First-principles data

clean (100) facet of the cubic polymorph of TaN (distorted structure), surface N atom (bonded to 5 Ta, and to Mo of the adsorbate; 0.6 Å below the adsorbate-free surface's top heavy atom) beside intact adsorbed MoF6, coverage 0.65 per nm² | r2SCAN on r2SCAN+rVV10 geometries (remark: the thin slab distorts; the surface is metastable, as it has a lower form; at best metastable, as a reacted form is lower) | ground-state Bader charge of N: -1.71 e | Q_Bader of N (final state, incl. core-hole charge): -1.43 e
bare α-Al2O3(0001), N atom (in C8H24N4Ta; bonded to 2 C and Ta; one of 2 alike) of reacted Ta(NMe2)5 (split into C8H24N4Ta (on Al and O) and C2H6N (on Al)), coverage 0.73 per nm² | r2SCAN on r2SCAN+rVV10 geometries (remark: other products may be lower) | ground-state Bader charge of N: -1.22 e | Q_Bader of N (final state, incl. core-hole charge): -1.18 e | adsorbate Bader electron gain in the core-hole state (overstates charge transfer): 0.19 | peak-to-peak variation of the initial-state nitrogen 1s shift among like atoms: 0.32 eV
amorphous HfO2 surface at a coverage of 6.7 OH per nm², N atom (in C8H25N4Zr; bonded to H, 2 C and Zr; donating an H bond to O) of reacted Zr(NMe2)4 (turned into C8H25N4Zr (with H from the slab, on Hf and O)), coverage 0.84 per nm² | r2SCAN on r2SCAN+rVV10 geometries (remark: one small patch, and a learned potential made the glass; other products may be lower) | ground-state Bader charge of N: -1.25 e | Q_Bader of N (final state, incl. core-hole charge): -1.22 e | adsorbate Bader electron gain in the core-hole state (overstates charge transfer): 0.13
β-Si3N4(0001) (6.0 NH2/nm², 6.0 NH/nm²), surface N atom (bonded to 3 H and Si; donating an H bond to I, donating an H bond to N; level with the adsorbate-free surface's top heavy atom) beside reacted HI (split into I (with no bond to the surface) and H (on N)), coverage 0.67 per nm² | r2SCAN on r2SCAN+rVV10 geometries (remark: other products may be lower) | ground-state Bader charge of N: -1.55 e | Q_Bader of N (final state, incl. core-hole charge): -1.44 e
Si(100)-(2×1):F with F–Si–Si–F dimers, N atom (in C5H5N; bonded to 2 C, and to Si of the surface) of reacted pyridine (inserted into a surface Si-Si bond), coverage 0.85 per nm² | r2SCAN on r2SCAN+rVV10 geometries (remark: other products may be lower) | ground-state Bader charge of N: -1.59 e | Q_Bader of N (final state, incl. core-hole charge): -1.36 e | adsorbate Bader electron gain in the core-hole state (overstates charge transfer): 0.37
amorphous Si2N2O with 1.7 NH2, 3.4 OH and 3.4 NH per nm², surface N atom (bonded to H and 2 Si; 1.5 Å below the surface's top heavy atom) | r2SCAN on r2SCAN+rVV10 geometries (remark: one small patch, and a learned potential made the glass; the surface is metastable, as it has a lower form) | ground-state Bader charge of N: -1.96 e | Q_Bader of N (final state, incl. core-hole charge): -1.52 e
bare (110)-oriented molybdenum surface, N atom (bonded to 2 C, and to 2 Mo of the surface) of intact adsorbed imidazole, coverage 0.89 per nm² | r2SCAN on r2SCAN+rVV10 geometries | ground-state Bader charge of N: -1.23 e | Q_Bader of N (final state, incl. core-hole charge): -1.19 e | adsorbate Bader electron gain in the core-hole state (overstates charge transfer): 0.80
wurtzite AlN (space group #186), technetium replacing aluminum, charge 0 | r²SCAN | mean QTAIM charge q(N) of 3 atoms 2.0 Å from the centre of the defect: -2.08 e | Bader partial charge q on one nitrogen atom lying 2.2 Å from the defect center: -2.16 e | Bader partial charge q on one nitrogen atom lying 2.6 Å from the defect center: -2.36 e | mean QTAIM charge q(Al) of 3 atoms 2.8 Å from the centre of the defect: 2.40 e | mean QTAIM charge q(Al) of 6 atoms 3.2 Å from the centre of the defect: 2.40 e | mean QTAIM charge q(Al) of 3 atoms 3.3 Å from the centre of the defect: 2.40 e
bare (110)-oriented tungsten surface, N atom (in C5H15N2Si; bonded to 2 C and Si, and to W of the surface) of reacted SiMe2(NMe2)2 (split into C5H15N2Si (on W) and CH3 (on W)), coverage 0.88 per nm² | r2SCAN on r2SCAN+rVV10 geometries (remark: other products may be lower) | ground-state Bader charge of N: -1.46 e | Q_Bader of N (final state, incl. core-hole charge): -1.32 e | adsorbate Bader electron gain in the core-hole state (overstates charge transfer): 0.59
amorphous SiO2 surface at a coverage of 4.1 OH per nm², N atom (in a molecule with no bond to the surface; bonded to C and N; accepting an H bond from O) of intact adsorbed 1,2,4-triazole, coverage 0.69 per nm² | r2SCAN on r2SCAN+rVV10 geometries (remark: one small patch, and a learned potential made the glass; the surface is metastable, as it has a lower form) | ground-state Bader charge of N: -0.75 e | Q_Bader of N (final state, incl. core-hole charge): -0.74 e | adsorbate Bader electron gain in the core-hole state (overstates charge transfer): 0.11
wurtzite GaN (space group P63mc), P on N's site next to a vacancy of N, charge -1, atom: N with 4 Ga at 1.89 to 1.99 Å, 3.4 Å from the defect | r²SCAN | ground-state Bader charge of N: -1.62 e | Δq_Bader(N) relative to the pristine bulk: -0.01 e
Ge (space group #194), N_Ge at the (0001) I3 (T2) stacking fault, charge +1 | r2SCAN (VASP) (remark: the charge may not stay on the guest) | Bader charge of N at the site nearest the fault plane: -1.3 e | minimum N–Ge separation for the site nearest the fault plane: 2.122 Å | distance of the N atom from its nominal position when occupying the site nearest the fault plane: 0.02 Å | Q_Bader(N), far from the fault: -1.3 e | distance from N to its nearest Ge neighbor in the bulk-like region far from the fault: 2.120 Å | off-site shift Δr(N) at a site remote from the fault: 0.02 Å